BaAgCrTeO6 [F-43m] by r2SCAN => maximum magnetic moment on an individual atom 2.43 μ_B, magnetisation μ0M 0.00 T, energy change from FM to the most stable non-FM ordering -7 meV per magnetic atom
CuH2Pd4 [Immm, orthorhombic] by r2SCAN => ΔHf -0.1 eV per atom
AsHSi [R3m, rhombohedral], (11-26) facet by r2SCAN+rVV10 => E_surf 0.7 J m⁻²
BRh [P6_3/mmc, hexagonal], (11-23) facet by r2SCAN => E_surf 2.1 J m⁻²
ErRu4Zr3 [Im-3m, cubic] by r2SCAN+U (remark: 4f moments left out) => magnetization M 0.0 μB per atom
BeGa2GeN4 [I-4, tetragonal] by r2SCAN => density 5.61 g cm⁻³, decomposition energy (negative if stable) 19 meV atom⁻¹, cohesive energy of the solid 4.75 eV per atom
Ti6C5 [C2/m] by r2SCAN => ΔHf -1.0 eV per atom
MoO8Re3 [P2, monoclinic] by PBEsol => calculated bandgap energy 0.0 eV
Cu2Lu2O5 [Pna2_1, orthorhombic], temperature: 300, mass of: Lu, mass: 64.0 by Boltzmann equation in PET-OMat, on a structure that the potential relaxed and DFT didn't, with Lu's mass set to 64 => average κL at 300 K (MLIP, BTE, one element's mass modified) 7.85 W/mK, average isotopically pure lattice thermal conductivity at 300 K (BTE, machine-learning potential, atomic mass of one element changed) 7.90 W/mK, average fractional linewidth Γ/ω at T = 300 K from the ML-potential phonon BTE with a fictitious mass for one atomic species 1.75 %, proportion of lattice thermal conductivity due to intermode tunnelling at 300 K (Boltzmann transport, ML interatomic potential, modified mass for one element) 6.70 %, proportion of heat-carrying phonon scattering due to 4-phonon interactions at 300 K (Peierls-Boltzmann equation, machine-learning force field, one element assigned a different mass) 4.9 %, phonon mean free path at 50% cumulative lattice thermal conductivity at 300 K (BTE, machine-learning potential, one element's mass changed) 66.4 nm
TlBa6Ag3Te14 [P63/mcm] by r2SCAN+rVV10 => shear modulus 20 GPa, Young's modulus (Y) 50 GPa
1T-HfS2 [P-3m1, trigonal], carriers: electrons by PBEsol, with HSE06's band energies => electron mobility along the c axis of a tetragonal, trigonal or hexagonal crystal 14 cm² V⁻¹ s⁻¹, electron weighted mobility μw (mobility × DOS mass^(3/2)) 110 cm² V⁻¹ s⁻¹, momentum relaxation time τm of electrons 14 fs, thermopower magnitude at an electron density of 10¹⁸ cm⁻³ from the same model 540 μV/K, n-type density-of-states effective mass from HSE06 bands 2.05 mₑ
BiInO3 [Pna21], (110) surface by r2SCAN => E_surf 0.8 J m⁻²